We ran r2SCAN on HSE06 geometries on the F–B complex (F$_{O}$–B$_{Si}$) in sinoite (Si$_2$N$_2$O) (charge -1, spin 1/2, about C1 symmetry, nucleus: Si with 1 F at 1.69 Å and 3 N at 1.79 to 1.91 Å, with the most spin) (remark: this charge is never the stable one) and found that its net unpaired spin inside the atomic Voronoi polyhedron is 0.546 electrons.
When a surface Hf atom (bonded to 5 O, and to O of the adsorbate; 2.9 Å below the adsorbate-free surface's top heavy atom) beside intact adsorbed Ti(OMe)4 on amorphous HfO2 with 6.7 OH per nm² (coverage 0.84 per nm²) is calculated with PBEsol ΔSCF on r2SCAN+rVV10 geometries (remark: its lab check passed, but had no case like this; one small patch, and a learned potential made the glass; a bond of the surface opens; less sure for a transition metal in a compound), the Hf 4f7/2 BE shift from the substrate signal is 0.26 eV.
We ran r²SCAN on the 11 O atoms (those within 4 Å of the defect) at an O vacancy (charge 0; the missing O was bonded to 1 In and 2 Ga; nearest metals Ga at 1.5 Å, In at 1.9 Å, Ga at 2.2 Å, Ga at 3.4 Å and Ga at 3.5 Å) in amorphous In-Ga-Zn oxide (In:Ga:Zn = 3:2:1) (remark: not checked against measurements; a learned potential made the glass) and found that its average initial-state O 1s core-level binding energy shift relative to the same atoms in the defect-free structure is 0.01 eV.
When CHCHCH* → C$_2$H$_2$* + CH* on Al-terminated Ni$_2$Al$_3$(10$\bar{1}$1) is calculated with optB88-vdW//rev-vdW-DF2 (remark: not checked against measurements), the reaction energy E$_{rxn}$, non-interacting separate adsorbates is -0.72 eV.
We ran ωB97X-D3(BJ) on the gas-phase metathesis of IrCl(CO)$_3$ with SiH$_3$N(CH$_3$)$_2$ to form Ir(N(CH$_3$)$_2$)(CO)$_3$ and SiH$_3$Cl and found that its singlet TS entropy relative to isolated reactants (T = 298 K, p = 1 bar) is -194.1 J/(mol K) and its ZPE correction to the singlet barrier height measured from the isolated reactants is 4.9 kJ/mol.
When the C–C complex (C$_{N}$–C$_{N}$) in w-AlN (charge 0, atom: C with 4 Al at 1.94 to 2.13 Å, part of the defect) is calculated with r2SCAN ΔSCF (remark: such values missed their lab check; less sure, as charge may have moved towards the hole), the C 1s binding energy minus that of carbon substituting for nitrogen in charge state -1 is 2.34 eV and the final-state screening term in ΔE$_B$(C 1s) relative to C_N(q = -1) is -0.65 eV.
We ran PBE0-D3(BJ)//ωB97X-D3(BJ) on the gas-phase reaction CoCp(CO) + Si(OOH)(OSiH3)3 → CoH(OOSi(OSiH3)3)Cp(CO) (second reactant: a molecular model of a hydroperoxide; surface modeled: silica) (remark: not checked against measurements) and found that its enthalpy of reaction at 298 K is 2.6 kJ/mol.
When the band of the antisymmetric W-O stretch of O bonded to Mo and three W (one mode per cell) at the reacting site after the step MoO2Cl* → MoO2* + Cl* (earlier: MoO2Cl2 dissociates at its bond to Cl) on bare tungsten (110) substrate (computational cell 1.1 nm² in area) is calculated with r2SCAN+rVV10 (remark: not checked against measurements; other bonds also changed, which the equation doesn't show; the product may have lower forms), the out-of-plane IR intensity per cell is 0.1 km/mol.
We ran PBE0-D3(BJ)/SMD//B3LYP-D4 with no outer waters on the aqueous equilibrium [WO2(C2HO4)(C2H2O4)(OH)(H2O)] + C2H2O4 ⇌ [WO2(C2HO4)2(C2H2O4)(H2O)] + H2O (ligand, in any protonation state: oxalate) (remark: not checked against measurements, and ωB97M-V/SMD's mean absolute error on binding constants is 9.3 log units) and found that its decimal logarithm of the equilibrium constant K at 25 °C is -3.9.
When substitutional Cd on the Al site at the Al-core 30° Shockley partial in AlSb (F$\bar{4}$3m) (Burgers vector 1/6⟨112⟩, line along ⟨110⟩, glide plane (111), core structure: glide set, with its core atoms paired along the line, one defect per 17.5 Å of line) is calculated with r²SCAN (remark: this method missed its lab check in Si; includes the potential of a charged line, which depends on the cell), the dislocation binding energy of the defect with charge -1, positive if attractive is 0.11 eV.
When the reaction [Pd(CH$_3$N$_5$)(OH)(H$_2$O)$_2$]⁺(aq) ⇌ [Pd(CH$_2$N$_5$)(OH)(H$_2$O)$_2$](aq) + H⁺(aq) (ligand, in any protonation state: 5-aminotetrazolate) is calculated with ωB97M-V/SMD//B3LYP-D4 with 12 explicit outer waters plus a DLPNO-CCSD(T) correction found without them (remark: the same calculation in ωB97M-V/SMD missed its lab check; the method's mean absolute error on like measurements is 1.9 log units), the dissociation constant (pKa, 25 °C) is 4.3.
We ran transition-state theory with Eckart tunneling on PBE0-D3(BJ)//ωB97X-D3(BJ) on SiClI$_2$CH$_3$ + HI → SiClI$_3$ + CH$_4$ (gas-phase protonolysis) (remark: the same calculation in ωB97M-V missed its lab check on rates) and found that its log10 of the high-pressure-limit rate constant (cm³ molecule⁻¹ s⁻¹) at 100 °C is -41.3, its log10 of the high-pressure-limit rate constant (cm³ molecule⁻¹ s⁻¹) at 200 °C is -35.6, its log10 of the high-pressure-limit rate constant (cm³ molecule⁻¹ s⁻¹) at 300 °C is -31.9 and its log10 of the high-pressure-limit rate constant (cm³ molecule⁻¹ s⁻¹) at 400 °C is -29.2.
We ran r2SCAN+rVV10 with HSE06 band edges on a substitutional Te impurity at the Se site (Te$_{Se}$) in gamma-InSe (at the 3a Wyckoff position, CN = 3 (In), d$_{avg}$ = 2.65 Å, growth conditions most favourable for incorporation, Δμ(Te) = -0.88 eV, Δμ(Se) = -1.31 eV, zero = pure element) (remark: not checked against measurements) and found that its defect formation energy ΔH$_D$,q (q = 0, E$_F$ = E$_V$) is 0.09 eV and its defect formation energy at mid-gap is 0.09 eV.
When the reactant complex (RC) of the protolysis Rh(NH$_2$)$_2$F$_4$(g) + NH$_3$(g) → Rh(NH$_2$)$_3$F$_3$(g) + HF(g) (spin-3/2 state) is calculated with PBE0-D3(BJ)//ωB97X-D3(BJ) (remark: not checked against measurements), the enthalpy minus the summed enthalpies of the isolated reactants, all at 298 K is -25.7 kJ/mol.
We ran r²SCAN on the Ta–O complex (Ta$_{Mo}$–O$_{S}$) in 2H-MoS$_2$ (P6$_3$/mmc) (2H polytype, at the measured lattice, charge -1, atom: O with 1 Ta at 2.06 Å and 2 Mo at 2.08 Å, part of the defect) and found that its ground-state q$_{Bader}$(O) is -1.09 e.
When a Zn atom (bonded to 3 O; to 4 O without the defect; 1.79 Å from the defect) at an O vacancy (charge +2; the missing O was bonded to 1 Ga and 2 Zn; nearest metals Zn at 1.8 Å, Zn at 1.8 Å, Ga at 2.9 Å, Zn at 3.1 Å and Zn at 3.5 Å) in amorphous Ga-Zn oxide (Ga:Zn = 1:5) is calculated with r²SCAN (remark: such values missed their lab check; a learned potential made the glass), the electric quadrupole interaction constant C_Q(⁶⁷Zn) is 57.3 MHz and the EFG tensor asymmetry is 0.20.
When V_O + S near the interface of a-SiO$_2$ on a-InGaZnO$_4$ (model 2) (0.4 Å from interface 1 on the amorphous SiO$_2$ side) is calculated with TASK (remark: one site in one model; one charge is only metastable; the defect moves or rebonds away from this site; includes a wider rearrangement of the stack; the same calculation in HSE06 missed its lab check), the defect level (+3/+2) above E$_V$ of a-InGaZnO$_4$ is -0.04 eV.
We ran rev-vdW-DF2 on Sb in place of one Si atom 4.5 Å below the Si-terminated hexagonal MoSi2(10-11) surface and found that its signed vertical distance of Sb above the clean slab's top atoms is -4.48 Å, its Sb off-centering distance is 0.06 Å, its Sb–Mo nearest-neighbour distance is 2.63 Å, its Sb–Si nearest-neighbour distance is 2.71 Å, its Bader effective charge of Sb is -0.03 e and its maximum displacement of the host atoms is 0.26 Å.
We ran r²SCAN on InGaZnO$_4$ (space group R3m) doped with 1.4×10²¹ cm⁻³ Mn on 11.1% of the Ga sites (host crystal with unmixed Ga and Zn layers at its undoped r2SCAN lattice constants, regularly spaced neutral dopants, without spin-orbit effects) (remark: not checked against measurements; the valence band edge is ill-defined) and found that its theoretical mean energy of the majority-spin Mn d level in the gap relative to the VBM is 0.17 eV, its theoretical lower band edge of the majority-channel Mn d gap level with respect to the VBM is 0.11 eV, its theoretical top of the majority-spin-channel Mn d defect band in the gap, referenced to the VBM is 0.22 eV, its electron filling of the spin-majority Mn d-derived gap level is 100 % and its Mn weight of the majority-spin Mn d level in the band gap is 51 %.
We ran HSE06 ΔSCF on r2SCAN+rVV10 geometries on an N atom (bonded to 2 N, and to Ti of the surface) of intact adsorbed benzotriazole on bare anatase TiO2(101) (coverage 0.86 per nm²) (remark: not checked against measurements) and found that its core-level N 1s binding-energy shift (relative to N bonded to 2 N in gaseous benzotriazole) is 0.09 eV.
When the aqueous cleavage of the Ge-O bond of GeH(GeH3)2-OH (a cluster model of germanium) by OH⁻ (explicit solvation by 3 further H2O, 1 mol dm⁻³ etchant, by an associative mechanism) is calculated with ωB97M-V/SMD//B3LYP-D4 (remark: this method missed its lab check; the change with temperature is unreliable), the Δ‡G at 80 °C (greatest increase from the reactants or any preceding local minimum) is 47.0 kJ/mol and the base-10 logarithm of the per-bond Eyring rate in s⁻¹ at 80 °C and an etchant concentration of 1 mol L⁻¹ is 5.9.
When the gas-phase oxidative addition NbCp(CO)3 + CH3OH → NbH(CH3O)Cp(CO)3 is calculated with PW6B95-D3(BJ)//ωB97X-D3(BJ) (remark: the same calculation in ωB97M-V missed its lab check on transition metals' reaction enthalpies), the enthalpy of reaction at 298 K is -73.8 kJ/mol.
We ran PBEsol on HSE06 geometries on the Sn–Al complex (Sn$_{C}$–Al$_{C}$) in diamond (C) (charge 0, spin 1/2, about Cs symmetry, nucleus: C with 4 C at 1.48 to 1.59 Å, 2.3 Å from the atom with the most spin, mean of 2 alike) and found that its A$_{iso}$(¹³C) is 32.0 MHz, its axial component b of the carbon-13 hyperfine tensor (A∥ = a + 2b) is 1.70 MHz and its net unpaired spin inside the atomic Voronoi polyhedron is 0.020 electrons.
We ran PBEsol ΔSCF on r2SCAN+rVV10 geometries on a C atom (in C4H12O4Ti; bonded to 3 H and O; one of 4 alike) of reacted Ti(OMe)4 (turned into C4H12ClO4Ti (with Cl from the slab, on Si)) on Si(100)-(2×1), with one Cl on each dimer atom (coverage 0.85 per nm²) (remark: not checked against measurements; other products may be lower) and found that its core-level C 1s binding-energy shift (relative to C bonded to 3 H and O in gaseous Ti(OMe)4) is -0.14 eV.
We ran ωB97M-V without VV10//ωB97X-D3(BJ) on gaseous Mg(OH)(acac) (name: (acetylacetonato)(hydroxo)magnesium) (remark: not checked against measurements) and found that its mean static electronic polarizability ⟨α⟩ is 14.0 Å^3.
We ran PBEsol on rescaled r2SCAN geometries on the bound P–vacancy pair, with the vacancy on the Co site, in CoSi$_2$ (Fm$\bar{3}$m) (remark: not checked against measurements) and found that its log10 of the vacancy concentration per host atom required to trap 50% of the P at 100 °C is -22.4, its log10 of the vacancy concentration per host atom required to trap 50% of the P at 400 °C is -12.3 and its log10 of the vacancy concentration per host atom required to trap 50% of the P at 800 °C is -7.7.
We ran DD-r2SCAN on an interstitial N atom (N$_{i}$) in baddeleyite (ZrO$_2$) (total magnetic moment 0 μB for q = +1 and 1 μB for q = 0, metastable configuration at q = +1) (remark: a lower electronic state was found; one charge is never the lowest (negative U); such values missed their lab check) and found that its Franck–Condon shift d$_{FC}$ in charge state +1, from the geometry of charge state 0 is 2.09 eV.
We ran rev-vdW-DF2 on the transition state for diffusion of N into the Al-terminated Al3Ta(110) surface (the most weakly bound atom of an adsorbed layer of 4.3 N atoms/nm² (3 per cell), with the others left on the surface, between its most stable site up to 2.15 Å deep and that 2.15 to 5 Å deep) and found that its signed vertical distance of N above the clean slab's top atoms is -3.12 Å, its N–Al nearest-neighbour distance is 1.84 Å, its N–Ta nearest-neighbour distance is 1.98 Å, its nearest-neighbor N–N distance between this atom and the rest of the layer is 4.64 Å and its Bader effective charge of N is -2.09 e.
We ran DD-PBE0 on HSE06 geometries on the Si–Al complex (Si$_{Ge}$–Al$_{Ge}$) in quartz-type GeO$_2$ (charge +1, spin 1, about C1 symmetry, nucleus: Ge with 4 O at 1.71 to 1.86 Å, 1.86 Å from the atom with the most spin) (remark: the isotropic part lacks core polarization) and found that its a$_{iso}$(⁷³Ge) is 5.70 MHz and its ⁷³Ge dipolar hyperfine constant T (A∥ = a$_{iso}$ + 2T) is 0.20 MHz.
We ran r²SCAN on Ru at the Rh(111)‖3C-SiC(111) coincidence interface, SiC being Si-terminated (Rh replaced by a solute atom 1.0 Å from the interface, coverage one solute per 0.75 nm², 4 and 3 surface cells matched, relative rotation 30°, SiC strained 0.7% and 0.7%) (remark: not checked against measurements; an idealized interface, with no sites tried inside the SiC) and found that its segregation energy ΔE$_{seg}$ from a bulk Rh substitutional site (negative if bound) is 0.18 eV.
We ran HSE06-D3(BJ)//r2SCAN+rVV10 on the etch reaction 1/2 Al2O3(s) + 3 HCl(g) + 2 NMe3(g) → AlCl3(NMe3)2(g) + 1.5 H2O(g) of Al$_2$O$_3$ (bulk) (R-3c) (remark: only r2SCAN+rVV10 has a lab check's verdict) and found that its net reaction energy per atom removed is -1.05 eV.
We ran r2SCAN+rVV10 on the band of the rock of CH3 bonded to N (mixed with the antisymmetric N-C stretch of CH3 bonded to N; the 4th highest in wavenumber of 4 such; one mode per cell) at the reacting site after the step N-H* + SiMe3(NMe2) → N-SiMe2(NMe2)* + CH4 on β-Si$_3$N$_4$(0001) surface terminated with 6.0 NH$_2$ and 6.0 NH per nm² (computational cell 1.5 nm² in area) (remark: not checked against measurements; the product may have lower forms) and found that its out-of-plane IR intensity per cell is 0.3 km/mol.